r2SCAN predicts that GeC₂O₆ (C2) has an average electron effective mass of 0.76 mₑ.

EAM (force field) gives ordered W₀.₅Mo₀.₅ (Cmmm) (-1% biaxial strain in the (100) plane) (remark: without LO-TO splitting) an ω_max(Γ) of 272 cm⁻¹.